Simulation summary

α-PbO<sub>2</sub>, Co interstitial (Co<sub>i</sub>) by r2SCAN meta-GGA -> Co–host binding energy for a single guest atom 2.77 eV, relaxation volume Ω<sub>rel</sub> of an interstitial cobalt atom 29.3 Å3, total magnetic moment of the cell with one extra Co atom relative to the pristine cell 0.00 μB